Simulation summary

formula & case & theory & remark & energy of the transition state less that on the clean surface, both relative to the gas [eV] \\
\hline
H$_2$* + F* → HF* + H* on Mo(110) predosed to 7.1 F per nm² & A = 1.12 nm² & r2SCAN+rVV10//rev-vdW-DF2 & the same calculation in rev-vdW-DF2 missed its lab check on clean surfaces' barriers; the layer rearranges into a higher form than its reference, and a lower one may exist; the clean surface's value is doubtful & 0.53 \\
reaction Ru(tmm)(CO)3* → Ru(tmm)(CO)2* + CO* on Ru(0001) precovered with 10.1 O per nm² & 1.59 nm² cell, tmm: trimethylenemethane & optB88-vdW//rev-vdW-DF2 & the same calculation in rev-vdW-DF2 missed its lab check on clean surfaces' barriers; the clean surface's value is doubtful & 1.79 \\